Computed values

Crystal & Case & Functional & Remark & Result \\
\hline
rearranged form of amorphous HfO2 with F, then modified (added HF: 0.8 per nm²) & recoil ejection of H from the surface, kick along the outward normal to the H atom, which has 1 H-O bond to the surface and lies 2.64 Å below the highest atom, 1.19 nm² cell at 0 K, one trajectory after a recoil of 7.959 eV & r²SCAN molecular dynamics & a learned potential made the glass & change in potential energy ΔU at t = 1.39 fs 0.24 eV; change in potential energy ΔU at t = 2.85 fs 1.76 eV; change in potential energy ΔU at t = 4.53 fs 3.56 eV; change in potential energy ΔU at t = 6.55 fs 4.63 eV; change in potential energy ΔU at t = 9.23 fs 5.10 eV; change in potential energy ΔU at t = 12.5 fs 5.34 eV \\
OH-bearing amorphous InGaZnO₄ in reconstructed form, with HCl added at 3.4 per nm² & recoil ejection of ZnCl from the surface, kick along the outward normal to the group ZnCl as a whole, which has 2 Zn-O bonds to the surface and whose Zn lies 1.08 Å below the highest atom, 1.16 nm² cell at 0 K, one trajectory after a recoil of 5.227 eV & r²SCAN molecular dynamics & may be off, as the trajectory didn't conserve energy well; a learned potential made the glass & change in potential energy ΔU at t = 16.3 fs 0.53 eV; change in potential energy ΔU at t = 34.3 fs 1.52 eV; change in potential energy ΔU at t = 56.8 fs 2.38 eV; change in potential energy ΔU at t = 85.3 fs 2.95 eV; change in potential energy ΔU at t = 121.3 fs 3.07 eV; change in potential energy ΔU at t = 167.8 fs 3.13 eV \\
Si(111) surface terminated by one H per top-layer Si, after replacement of 5.2 per nm² of the H by F & one impact of a neutral 25 eV Ar atom, incident along the normal, aimed at a point 0.1 Å from the highest Si atom, on a line that passes 0.10 Å from H 1.5 Å above the top and 0.10 Å from Si at the top, slab at 0 K, depths below the host's highest atom, negative above it & r²SCAN molecular dynamics & one trajectory, not a mean & change in potential energy ΔU at t = 332.2 fs 11.07 eV \\
initially bare TiN(100), then modified (N replaced by 3 Cl: 2.8 per nm²) & recoil ejection of TiCl2 from the surface, kick along the outward normal to the group TiCl2 as a whole with ligands that it shared with its neighbours, which has 3 Ti-N and 5 Cl-Ti bonds to the surface and whose Ti lies 2.69 Å below the highest atom, 0.71 nm² cell at 0 K, one trajectory after a recoil of 11.29 eV & r²SCAN molecular dynamics & - & change in potential energy ΔU at t = 13.69 fs 1.85 eV; change in potential energy ΔU at t = 27.9 fs 3.96 eV; change in potential energy ΔU at t = 43.75 fs 5.05 eV; change in potential energy ΔU at t = 60.03 fs 5.77 eV; change in potential energy ΔU at t = 84.21 fs 6.27 eV; change in potential energy ΔU at t = 108.21 fs 6.52 eV \\
NH₂/NH-bearing β-Si₃N₄(0001) (6.0 and 6.0 per nm² respectively) after 6.0 exchanges per nm² of NH₂ for F & one impact of a neutral 25 eV Ar atom, incident along the normal, on a line that passes 0.14 Å from H 0.7 Å above the top and 0.53 Å from N 0.2 Å below the top, slab at 0 K, depths below the host's highest atom, negative above it & r²SCAN molecular dynamics & the total energy wasn't well conserved; one trajectory, not a mean & change in potential energy ΔU at t = 226.1 fs 6.33 eV; change in potential energy ΔU at t = 266.8 fs 4.75 eV \\
O/W(110) at a coverage of 3.5 atoms/nm² & recoil ejection of WO from the surface, kick along the outward normal to the group WO as a whole with ligands that it shared with its neighbours, which has 10 W-W and 2 O-W bonds to the surface and whose W lies 1.15 Å below the highest atom, 0.85 nm² cell at 0 K, one trajectory after a recoil of 11.77 eV & r²SCAN molecular dynamics & - & change in potential energy ΔU at t = 195.16 fs 10.27 eV; change in potential energy ΔU at t = 267.15 fs 10.60 eV; change in potential energy ΔU at t = 363.15 fs 10.44 eV \\
pristine molybdenum (110) surface & one impact of a neutral 35 eV Ar atom, incident along the normal, aimed at a point 0.1 Å from the middle of the widest gap between the top atoms, on a line that passes 1.56 Å from Mo at the top and 1.72 Å from Mo at the top, slab at 0 K, depths below the host's highest atom, negative above it & r²SCAN molecular dynamics & one trajectory, not a mean & change in potential energy ΔU at t = 34.9 fs 18.13 eV; change in potential energy ΔU at t = 47.7 fs 17.69 eV; change in potential energy ΔU at t = 71 fs 17.72 eV; change in potential energy ΔU at t = 103.4 fs 19.54 eV; change in potential energy ΔU at t = 132.3 fs 24.08 eV; change in potential energy ΔU at t = 160.6 fs 21.03 eV \\
pristine Ge(100) in the p(2×2) buckled-dimer reconstruction after an uptake of 18.8 O atoms nm⁻² & recoil ejection of GeO from the surface, kick along the outward normal to the group GeO as a whole with ligands that it shared with its neighbours, which has 3 Ge-O and 1 O-Ge bonds to the surface and whose Ge lies 1.11 Å below the highest atom, 1.28 nm² cell at 0 K, one trajectory after a recoil of 18.21 eV & r²SCAN molecular dynamics & - & change in potential energy ΔU at t = 100.11 fs 12.61 eV; change in potential energy ΔU at t = 134.23 fs 12.29 eV; change in potential energy ΔU at t = 181.9 fs 13.10 eV \\